Crystal	System	Method	Remark	Ground-state q_Bader(Ti) [e]
amorphous InGaZnO4 with 6.9 OH per nm²	Ti atom (in Cl2HOTi; bonded to O and 2 Cl, and to 2 O of the surface) of the adsorbed product of the step O-TiCl3* + H2O → O-TiCl2(OH)* + HCl (earlier: TiCl4 binds at O-H and loses Cl as HCl), coverage 0.86 per nm²	r2SCAN on r2SCAN+rVV10 geometries	one small patch, and a learned potential made the glass; the surface is metastable, as it has a lower form; the product may have lower forms	2.18